We ran BEEF-vdW, on RPBE's structures on the (301) surface plane of MgPd4Au4 (space group I4/mmm) (slab: large) and found that its energy of adsorption E_ad of oxygen at the BEEF-vdW level is 1.26 eV, its OOH adsorption energy (BEEF-vdW) is 3.30 eV and its oxygen adsorption energy minus OOH adsorption energy calculated with the BEEF-vdW functional is -2.04 eV.
When the (110) surface plane of Fe2CrAl (space group Fm-3m) is calculated with BEEF-vdW, on RPBE's structures, the energy of adsorption E_ad of oxygen at the BEEF-vdW level is -1.29 eV, the energy of adsorption E_ad of carbon at the BEEF-vdW level is 1.14 eV and the E_ads(C) − E_ads(O) (BEEF-vdW) is 2.44 eV.
We ran BEEF-vdW, on RPBE's structures on the (10-11) surface plane of TaBeB (space group P-6m2) and found that its energy of adsorption E_ad of oxygen at the BEEF-vdW level is -2.53 eV.
When the (01-18) surface plane of Zr4C3N (space group R-3m) is calculated with BEEF-vdW, on RPBE's structures, the energy of adsorption E_ad of oxygen at the BEEF-vdW level is -0.40 eV.